Compound  Space group  System  Method  Remark  Result  lab value
GeSi7  Cm  -  PBEsol  -  lattice parameter a 12.80 Å; b-axis lattice constant 3.863 Å; cell parameter along the c axis 6.684 Å; ρ 2.748 g/cc; avg. NN distance rNN 2.355 Å; β angle of the conventional unit cell 100.0 deg  -
Al4Se3S  R3m  -  PET-OMat-S+D3(BJ) (machine-learned potential)  -  ΔEf -0.71 eV atom⁻¹  -
Ba2ZrPbO6  P4/mmm  -2% [110] uniaxial strain  PBEsol  -  E_strain 4.050 meV per atom; uniaxial stress σ (positive in tension) -4.123 GPa  -
HfCo5NiGe6  Cmm2  at 15 GPa  vdW-DF-cx  -  magnetic moment 0.00 μB/atom  -
ZrMoO5  Pm  +0.5% biaxial strain parallel to (010)  PBE  -  hole effective mass mh* harmonically averaged over directions 2.002 m_0; E_strain 0.450 meV per atom; average in-plane stress (σxx + σyy)/2 (tensile > 0) 1.372 GPa  -
Ti2NbMo3  Cmmm  +2.4% biaxial strain in the (001) plane, other dimensions held  MACE-MPA-0 (machine-learned potential)  -  E_strain 23.17 meV per atom; average in-plane stress (σxx + σyy)/2 (tensile > 0) 8.929 GPa  -
RuCo3Si8  Cmmm  -  PET-OMat-S (machine-learned potential)  -  frequency of the lowest Γ-point optical mode (negative values denote imaginary frequencies) 80.06 1/cm  -
CdZn3Se2Te2  Pm  P = 0.5 GPa  LDA  -  V/N 25.4 Å3/atom  -
niobium pentachloride (NbCl5)  I4/m  -  r2SCAN+D3(BJ)-ATM  -  ΔEf -1.45 eV atom⁻¹  NbCl5 (C2/m): formation enthalpy = -796 kJ/mol, or -1.37 eV/atom (298 K)
PdCuNiSn  Pmm2  -  PET-OMat-S (machine-learned potential)  -  frequency of the lowest Γ-point optical mode (negative values denote imaginary frequencies) 79.12 1/cm  -
Mg6SeSTe4  C222  -  PET-MAD-S 1.6+D3(BJ) (machine-learned potential)  -  Hill shear modulus 15.22 GPa; modulus of elasticity (Hill average) 40.69 GPa; νH 0.336; longitudinal wave speed cL in a polycrystal 4.162 km/s; isotropic aggregate VS 2.067 km/s; Debye temperature from elastic constants 222.8 K  -
MgCdS2  R-3m  -2.4% [11-20] uniaxial strain  HSE06@PBE  -  computed minimum direct energy gap 2.526 eV  -
Pb2SnNbO6  P4/mmm  -  SevenNet-0 (machine-learned potential)  -  frequency of the lowest Γ-point optical mode (negative values denote imaginary frequencies) -100.1 1/cm  -
Be3Zn3SSe5  P3m1  -  RPBE  -  ΔEf -0.68 eV atom⁻¹  -
Sc2YN3  P-3m1  -  SevenNet-l3i5 (machine-learned potential)  -  V/N 12.6 Å3/atom  -
La2NiO4  Fmmm  +4.5% shear strain between [110] and [001]  PET-OMat-S (machine-learned potential)  -  E_strain 5.613 meV per atom; shearing stress 2.961 GPa  -
HfSi4C5  R3m  -  LDA  doubtful: it includes the strain energy of another functional's geometry  ΔEf -0.13 eV atom⁻¹  -
W2Mo2S7Se  P3m1  +1% biaxial strain in the (0001) plane  LDA  -  hole effective mass mh* harmonically averaged over directions 0.796 m_0  -
Janus SnSSe  P3m1  P = 1 GPa  PBE+D3(BJ)  doubtful  total (electronic + ionic) dielectric constant 19.2  -
MoRu2Al  Fm-3m  -  PBEsol  -  elastic constant C44 119.3 GPa; νH 0.338; longitudinal wave speed cL in a polycrystal 6.361 km/s; isotropic aggregate VS 3.147 km/s; Debye temperature from elastic constants 437.9 K  -
Si2N2O  Cmc21  -0.5% uniaxial strain along [001]  PBEsol+D3  -  computed energy gap 4.89 eV  -
TiNbRu4IrAl3  Amm2  -2.25% biaxial strain in the (100) plane, other dimensions held  r2SCAN  -  E_strain 26.98 meV per atom; average in-plane stress (σxx + σyy)/2 (tensile > 0) -13.76 GPa  -
Cd2ZnSeTe2  Imm2  +3% equibiaxial strain in (100), other strain components zero  PBEsol  doubtful: the gap is so narrow that the bands may be inverted  hole effective mass mh* harmonically averaged over directions 0.079 m_0  -
Hf2Ti2VN5  I4/mmm  +2% biaxial strain parallel to (001)  PBE  -  V/N 10.7 Å3/atom  -
NaP2SbSe6  C2  -  r2SCAN+D3(BJ)  -  ρ 4.265 g/cc; avg. NN distance rNN 2.332 Å; lattice parameter a 6.661 Å; b-axis lattice constant 11.65 Å; cell parameter along the c axis 7.157 Å; β angle of the conventional unit cell 107.4 deg  -
Ti3Se2O4  C2  +1.5% biaxial strain in the (001) plane  PBE  -  V/N 25.6 Å3/atom  -
Fe7Co  Im-3m  -  PBEsol  -  ΔEf -0.01 eV atom⁻¹  -
FeNiO3  R-3  +2% equibiaxial strain in (10-10), other strain components zero  PBE  -  avg. NN distance rNN 1.912 Å; min. Fe–1NN distance 1.891 Å; longest center-to-vertex distance in the Fe coordination polyhedron 1.949 Å  -
TiAl2  Cmcm  -  LAK  -  N(E) within ~0.2 eV of EF 0.637 states/eV per atom  -
AgCrTiS4  P2/m  -  PBEsol  -  V/N 18.0 Å3/atom  -
WMoS4  Pm  +0.5% biaxial strain parallel to (001)  PBE+D3(BJ)  without LO-TO splitting  maximum zone-center phonon frequency (no LO-TO splitting) 449 1/cm  -
TiWRu2  P4/mmm  -  PET-OMat-S (machine-learned potential)  without LO-TO splitting  maximum zone-center phonon frequency (no LO-TO splitting) 270 1/cm  -